| crystal | symmetry | case | functional | remark | result |
|---|---|---|---|---|---|
| alpha-Al2O3 | - | La_Al–V_O, in its lowest form at each charge | HSE06 | the supercell may bias an open shell's anisotropy; not checked against measurements | formation energy relative to the unstrained crystal at -1.5% hydrostatic volume strain, charge +1, Fermi energy at the valence band edge 336 meV; formation energy relative to the unstrained crystal at +1.5% hydrostatic volume strain, charge +1, Fermi energy at the valence band edge -334 meV; strain-induced shift in formation energy under -2% in-plane biaxial strain on (001), q = +1, EF = E_VBM 935 meV; strain-induced shift in formation energy under +2% in-plane biaxial strain on (001), q = +1, EF = E_VBM -747 meV; E_form(ε = -1%) − E_form(ε = 0), uniaxial σ ∥ [100], q = +1, EF = EV, lowest-energy orientation 130 meV; E_form(ε = +1%) − E_form(ε = 0), uniaxial σ ∥ [100], q = +1, EF = EV, lowest-energy orientation -157 meV |
| zinc-blende GaAs | No. 216 | Si_Ga–V_Ga, in its lowest form at each charge | HSE06 | the spin is unsure | change in defect formation energy at -1.5% volumetric strain under hydrostatic deformation, charge state 0 -121 meV; change in defect formation energy at +1.5% volumetric strain under hydrostatic deformation, charge state 0 96 meV; formation energy relative to the unstrained crystal at -2% biaxial strain in the (001) plane, most stable orientation, defect charge 0 -306 meV; formation energy relative to the unstrained crystal at +2% biaxial strain in the (001) plane, most stable orientation, defect charge 0 48 meV; formation energy at -1% strain under [110] uniaxial stress relative to the unstrained crystal, charge state 0, energetically most favourable orientation -73 meV; formation energy at +1% strain under [110] uniaxial stress relative to the unstrained crystal, charge state 0, energetically most favourable orientation -10 meV |
| alpha-quartz SiO2 | - | Sn_Si–O_i, in its lowest form at each charge | HSE06 | the supercell may bias an open shell's anisotropy; not checked against measurements | formation energy relative to the unstrained crystal at -1.5% hydrostatic volume strain, charge +1, Fermi energy at the valence band edge 73 meV; formation energy relative to the unstrained crystal at +1.5% hydrostatic volume strain, charge +1, Fermi energy at the valence band edge -60 meV; strain-induced shift in formation energy under -2% in-plane biaxial strain on (001), q = +1, EF = E_VBM 195 meV; strain-induced shift in formation energy under +2% in-plane biaxial strain on (001), q = +1, EF = E_VBM -110 meV; E_form(ε = -1%) − E_form(ε = 0), uniaxial σ ∥ [100], q = +1, EF = EV, lowest-energy orientation -31 meV; E_form(ε = +1%) − E_form(ε = 0), uniaxial σ ∥ [100], q = +1, EF = EV, lowest-energy orientation -67 meV |
| rhombohedral LaAlO3 | No. 167 | Mg_Al–Si_Al, in its lowest form at each charge | HSE06 | rough, as the host's stress is far from linear; the supercell may bias an open shell's anisotropy; not checked against measurements | formation energy relative to the unstrained crystal at -1.5% hydrostatic volume strain, charge +1, Fermi energy at the valence band edge 56 meV; formation energy relative to the unstrained crystal at +1.5% hydrostatic volume strain, charge +1, Fermi energy at the valence band edge -61 meV; strain-induced shift in formation energy under +2% in-plane biaxial strain on (001), q = +1, EF = E_VBM -149 meV; E_form(ε = -1%) − E_form(ε = 0), uniaxial σ ∥ [100], q = +1, EF = EV, lowest-energy orientation 104 meV; E_form(ε = +1%) − E_form(ε = 0), uniaxial σ ∥ [100], q = +1, EF = EV, lowest-energy orientation 15 meV |
| diamond-cubic Ge | Fd-3m | Al on Ge's site next to C on Ge's site, in its lowest form at each charge | HSE06 | - | formation energy relative to the unstrained crystal at -1.5% hydrostatic volume strain, charge -1, Fermi energy at the valence band edge -188 meV; formation energy relative to the unstrained crystal at +1.5% hydrostatic volume strain, charge -1, Fermi energy at the valence band edge 179 meV; change in defect formation energy at -2% biaxial strain in the (001) plane, most favorable orientation, charge state -1, Fermi level at the VBM -439 meV; change in defect formation energy at +2% biaxial strain in the (001) plane, most favorable orientation, charge state -1, Fermi level at the VBM 123 meV; E_form(ε = -1%) − E_form(ε = 0), uniaxial σ ∥ [110], q = -1, EF = EV, lowest-energy orientation -149 meV; E_form(ε = +1%) − E_form(ε = 0), uniaxial σ ∥ [110], q = -1, EF = EV, lowest-energy orientation 32 meV |
| baddeleyite-type HfO2 | - | F_O–Y_Hf, in its lowest form at each charge | HSE06 | the supercell may bias an open shell's anisotropy; not checked against measurements | formation energy relative to the unstrained crystal at -1.5% hydrostatic volume strain, charge +1, Fermi energy at the valence band edge 109 meV; formation energy relative to the unstrained crystal at +1.5% hydrostatic volume strain, charge +1, Fermi energy at the valence band edge -136 meV; strain-induced shift in formation energy under -2% in-plane biaxial strain on (001), q = +1, EF = E_VBM 179 meV; strain-induced shift in formation energy under +2% in-plane biaxial strain on (001), q = +1, EF = E_VBM -240 meV; formation energy change ΔE_form at the VBM for defect charge +1 (uniaxial stress ∥ [100], -1% strain) 24 meV; formation energy change ΔE_form at the VBM for defect charge +1 (uniaxial stress ∥ [100], +1% strain) -35 meV |
| zinc-blende ZnS | F-43m | Ag on Zn's site next to a vacancy of Zn, in its lowest form at each charge | HSE06 | not checked against measurements | formation energy relative to the unstrained crystal at -1.5% hydrostatic volume strain, charge -2, Fermi energy at the valence band edge -10 meV; formation energy relative to the unstrained crystal at +1.5% hydrostatic volume strain, charge -2, Fermi energy at the valence band edge -10 meV; change in defect formation energy at -2% biaxial strain in the (001) plane, most favorable orientation, charge state -2, Fermi level at the VBM -203 meV; change in defect formation energy at +2% biaxial strain in the (001) plane, most favorable orientation, charge state -2, Fermi level at the VBM -246 meV; E_form(ε = -1%) − E_form(ε = 0), uniaxial σ ∥ [110], q = -2, EF = EV, lowest-energy orientation -122 meV; E_form(ε = +1%) − E_form(ε = 0), uniaxial σ ∥ [110], q = -2, EF = EV, lowest-energy orientation -64 meV |
| Hf1 O4 Zr1 | No. 7 | C_O–W_Hf, an ordered alloy, in its lowest form at each charge | HSE06 | the supercell may bias an open shell's anisotropy; not checked against measurements | formation energy relative to the unstrained crystal at -1.5% hydrostatic volume strain, charge -1, Fermi energy at the valence band edge 77 meV; formation energy relative to the unstrained crystal at +1.5% hydrostatic volume strain, charge -1, Fermi energy at the valence band edge -76 meV; strain-induced shift in formation energy under -2% in-plane biaxial strain on (001), q = -1, EF = E_VBM 118 meV; strain-induced shift in formation energy under +2% in-plane biaxial strain on (001), q = -1, EF = E_VBM -141 meV; formation energy change ΔE_form at the VBM for defect charge -1 (uniaxial stress ∥ [100], -1% strain) 4 meV; formation energy change ΔE_form at the VBM for defect charge -1 (uniaxial stress ∥ [100], +1% strain) -12 meV |
| hexagonal La2O3 | No. 164 | Hf_La–Hf_La, in its lowest form at each charge | HSE06 | depends on the cell's size; not checked against measurements | formation energy relative to the unstrained crystal at -1.5% hydrostatic volume strain, charge +2, Fermi energy at the valence band edge -53 meV; formation energy relative to the unstrained crystal at +1.5% hydrostatic volume strain, charge +2, Fermi energy at the valence band edge 30 meV; strain-induced shift in formation energy under -2% in-plane biaxial strain on (001), q = +2, EF = E_VBM -510 meV; strain-induced shift in formation energy under +2% in-plane biaxial strain on (001), q = +2, EF = E_VBM 518 meV; E_form(ε = -1%) − E_form(ε = 0), uniaxial σ ∥ [100], q = +2, EF = EV, lowest-energy orientation -5 meV; E_form(ε = +1%) − E_form(ε = 0), uniaxial σ ∥ [100], q = +2, EF = EV, lowest-energy orientation 42 meV |
| α-quartz GeO2 | P3121 | N on O's site next to N on O's site, in its lowest form at each charge | HSE06 | the supercell may bias an open shell's anisotropy; not checked against measurements | formation energy relative to the unstrained crystal at -1.5% hydrostatic volume strain, charge +1, Fermi energy at the valence band edge -86 meV; formation energy relative to the unstrained crystal at +1.5% hydrostatic volume strain, charge +1, Fermi energy at the valence band edge 90 meV; strain-induced shift in formation energy under -2% in-plane biaxial strain on (001), q = +1, EF = E_VBM -227 meV; strain-induced shift in formation energy under +2% in-plane biaxial strain on (001), q = +1, EF = E_VBM 264 meV; E_form(ε = -1%) − E_form(ε = 0), uniaxial σ ∥ [100], q = +1, EF = EV, lowest-energy orientation -114 meV; E_form(ε = +1%) − E_form(ε = 0), uniaxial σ ∥ [100], q = +1, EF = EV, lowest-energy orientation -12 meV |
| diamond cubic Si | Fd-3m | S on Si's site next to interstitial H, in its lowest form at each charge | HSE06 | - | formation energy relative to the unstrained crystal at -1.5% hydrostatic volume strain, charge +1, Fermi energy at the valence band edge 45 meV; formation energy relative to the unstrained crystal at +1.5% hydrostatic volume strain, charge +1, Fermi energy at the valence band edge -47 meV; change in defect formation energy at -2% biaxial strain in the (001) plane, most favorable orientation, charge state +1, Fermi level at the VBM 154 meV; change in defect formation energy at +2% biaxial strain in the (001) plane, most favorable orientation, charge state +1, Fermi level at the VBM 74 meV; E_form(ε = -1%) − E_form(ε = 0), uniaxial σ ∥ [110], q = +1, EF = EV, lowest-energy orientation 66 meV; E_form(ε = +1%) − E_form(ε = 0), uniaxial σ ∥ [110], q = +1, EF = EV, lowest-energy orientation -6 meV |
| 4H-SiC | - | substitutional magnesium on the silicon site neighboring substitutional vanadium on the silicon site, in its lowest form at each charge | HSE06 | not checked against measurements | formation energy relative to the unstrained crystal at -1.5% hydrostatic volume strain, charge -2, Fermi energy at the valence band edge 260 meV; formation energy relative to the unstrained crystal at +1.5% hydrostatic volume strain, charge -2, Fermi energy at the valence band edge -257 meV; strain-induced shift in formation energy under -2% in-plane biaxial strain on (001), q = -2, EF = E_VBM 452 meV; strain-induced shift in formation energy under +2% in-plane biaxial strain on (001), q = -2, EF = E_VBM -851 meV; E_form(ε = -1%) − E_form(ε = 0), uniaxial σ ∥ [100], q = -2, EF = EV, lowest-energy orientation -52 meV; E_form(ε = +1%) − E_form(ε = 0), uniaxial σ ∥ [100], q = -2, EF = EV, lowest-energy orientation -226 meV |
| zincite (ZnO) | - | Ag_Zn–Al_Zn, in its lowest form at each charge | HSE06 | not checked against measurements | change in defect formation energy at -1.5% volumetric strain under hydrostatic deformation, charge state 0 53 meV; change in defect formation energy at +1.5% volumetric strain under hydrostatic deformation, charge state 0 -53 meV; strain-induced shift in formation energy under -2% in-plane biaxial strain on (001), charge state q = 0 74 meV; strain-induced shift in formation energy under +2% in-plane biaxial strain on (001), charge state q = 0 -102 meV; formation energy at -1% strain under [100] uniaxial stress relative to the unstrained crystal, charge state 0, energetically most favourable orientation 5 meV; formation energy at +1% strain under [100] uniaxial stress relative to the unstrained crystal, charge state 0, energetically most favourable orientation -25 meV |
| zinc-blende SiGe | F-43m | Au on Si's site, an ordered alloy, in its lowest form at each charge | HSE06 | the spin is unsure; not checked against measurements | formation energy relative to the unstrained crystal at -1.5% hydrostatic volume strain, charge +1, Fermi energy at the valence band edge 42 meV; formation energy relative to the unstrained crystal at +1.5% hydrostatic volume strain, charge +1, Fermi energy at the valence band edge -42 meV; change in defect formation energy at -2% biaxial strain in the (001) plane, most favorable orientation, charge state +1, Fermi level at the VBM -192 meV; change in defect formation energy at +2% biaxial strain in the (001) plane, most favorable orientation, charge state +1, Fermi level at the VBM -69 meV; E_form(ε = -1%) − E_form(ε = 0), uniaxial σ ∥ [110], q = +1, EF = EV, lowest-energy orientation 8 meV; E_form(ε = +1%) − E_form(ε = 0), uniaxial σ ∥ [110], q = +1, EF = EV, lowest-energy orientation -33 meV |
| body-centered cubic Nb | - | point defect Li_Nb | PBEsol | this method makes the host too soft in shear; a doubtful electronic state; this method missed its lab check | change in defect formation energy at -1.5% volumetric strain under hydrostatic deformation -55 meV; change in defect formation energy at +1.5% volumetric strain under hydrostatic deformation 44 meV; ΔEf at -2% biaxial strain in the (110) plane -74 meV; ΔEf at +2% biaxial strain in the (110) plane 17 meV; change in defect formation energy at -1% strain under uniaxial stress along [100] -15 meV; change in defect formation energy at +1% strain under uniaxial stress along [100] 5 meV |
| zinc-blende AlAs | - | O_As–V_Al, in its lowest form at each charge | HSE06 | not checked against measurements | formation energy relative to the unstrained crystal at -1.5% hydrostatic volume strain, charge -1, Fermi energy at the valence band edge -246 meV; formation energy relative to the unstrained crystal at +1.5% hydrostatic volume strain, charge -1, Fermi energy at the valence band edge 220 meV; change in defect formation energy at +2% biaxial strain in the (001) plane, most favorable orientation, charge state -1, Fermi level at the VBM 96 meV; E_form(ε = -1%) − E_form(ε = 0), uniaxial σ ∥ [110], q = -1, EF = EV, lowest-energy orientation -215 meV; E_form(ε = +1%) − E_form(ε = 0), uniaxial σ ∥ [110], q = -1, EF = EV, lowest-energy orientation -2 meV |
| ZrSiO4 | I41/amd | N on O's site next to a vacancy of O, in its lowest form at each charge | HSE06 | the spin is unsure; the pair may not be bound; not checked against measurements | formation energy relative to the unstrained crystal at -1.5% hydrostatic volume strain, charge -3, Fermi energy at the valence band edge 126 meV; formation energy relative to the unstrained crystal at +1.5% hydrostatic volume strain, charge -3, Fermi energy at the valence band edge -154 meV; strain-induced shift in formation energy under -2% in-plane biaxial strain on (001), q = -3, EF = E_VBM 3 meV; strain-induced shift in formation energy under +2% in-plane biaxial strain on (001), q = -3, EF = E_VBM -139 meV; E_form(ε = -1%) − E_form(ε = 0), uniaxial σ ∥ [100], q = -3, EF = EV, lowest-energy orientation -3 meV; E_form(ε = +1%) − E_form(ε = 0), uniaxial σ ∥ [100], q = -3, EF = EV, lowest-energy orientation -29 meV |
| zinc-blende ZnSe | - | point defect Co_Zn, in its lowest form at each charge | HSE06 | not checked against measurements | change in defect formation energy at -1.5% volumetric strain under hydrostatic deformation, charge state 0 -6 meV; change in defect formation energy at +1.5% volumetric strain under hydrostatic deformation, charge state 0 5 meV; strain-induced shift in formation energy under -2% in-plane biaxial strain on (001), charge state q = 0 -8 meV; strain-induced shift in formation energy under +2% in-plane biaxial strain on (001), charge state q = 0 5 meV; formation energy change ΔE_form of the defect in charge state 0 (uniaxial stress ∥ [110], -1% strain) -2 meV; formation energy change ΔE_form of the defect in charge state 0 (uniaxial stress ∥ [110], +1% strain) 1 meV |
| wurtzite AlN | - | Ca_Al–V_N, in its lowest form at each charge | HSE06 | not checked against measurements | change in defect formation energy at -1.5% volumetric strain under hydrostatic deformation, charge state 0 170 meV; change in defect formation energy at +1.5% volumetric strain under hydrostatic deformation, charge state 0 -176 meV; strain-induced shift in formation energy under -2% in-plane biaxial strain on (001), charge state q = 0 409 meV; strain-induced shift in formation energy under +2% in-plane biaxial strain on (001), charge state q = 0 -477 meV; formation energy at -1% strain under [100] uniaxial stress relative to the unstrained crystal, charge state 0, energetically most favourable orientation 42 meV; formation energy at +1% strain under [100] uniaxial stress relative to the unstrained crystal, charge state 0, energetically most favourable orientation -98 meV |
| cubic Y2O3 | Ia-3 | Ca on Y's site next to Ge on Y's site, in its lowest form at each charge | HSE06 | the supercell may bias an open shell's anisotropy; not checked against measurements | formation energy relative to the unstrained crystal at -1.5% hydrostatic volume strain, charge +1, Fermi energy at the valence band edge -86 meV; formation energy relative to the unstrained crystal at +1.5% hydrostatic volume strain, charge +1, Fermi energy at the valence band edge 68 meV; change in defect formation energy at -2% biaxial strain in the (001) plane, most favorable orientation, charge state +1, Fermi level at the VBM -193 meV; change in defect formation energy at +2% biaxial strain in the (001) plane, most favorable orientation, charge state +1, Fermi level at the VBM 49 meV; E_form(ε = -1%) − E_form(ε = 0), uniaxial σ ∥ [110], q = +1, EF = EV, lowest-energy orientation -44 meV; E_form(ε = +1%) − E_form(ε = 0), uniaxial σ ∥ [110], q = +1, EF = EV, lowest-energy orientation -4 meV |
| sinoite (Si2N2O) | - | N_O–V_O, in its lowest form at each charge | HSE06 | not checked against measurements | formation energy relative to the unstrained crystal at -1.5% hydrostatic volume strain, charge -1, Fermi energy at the valence band edge -66 meV; formation energy relative to the unstrained crystal at +1.5% hydrostatic volume strain, charge -1, Fermi energy at the valence band edge 72 meV; strain-induced shift in formation energy under -2% in-plane biaxial strain on (001), q = -1, EF = E_VBM -232 meV; strain-induced shift in formation energy under +2% in-plane biaxial strain on (001), q = -1, EF = E_VBM 221 meV; formation energy change ΔE_form at the VBM for defect charge -1 (uniaxial stress ∥ [100], -1% strain) -80 meV; formation energy change ΔE_form at the VBM for defect charge -1 (uniaxial stress ∥ [100], +1% strain) 64 meV |
| α-GaN | - | Li_Ga–Sn_Ga, in its lowest form at each charge | HSE06 | not checked against measurements | change in defect formation energy at -1.5% volumetric strain under hydrostatic deformation, charge state 0 145 meV; change in defect formation energy at +1.5% volumetric strain under hydrostatic deformation, charge state 0 -150 meV; strain-induced shift in formation energy under -2% in-plane biaxial strain on (001), charge state q = 0 287 meV; strain-induced shift in formation energy under +2% in-plane biaxial strain on (001), charge state q = 0 -367 meV; formation energy at -1% strain under [100] uniaxial stress relative to the unstrained crystal, charge state 0, energetically most favourable orientation 40 meV; formation energy at +1% strain under [100] uniaxial stress relative to the unstrained crystal, charge state 0, energetically most favourable orientation -76 meV |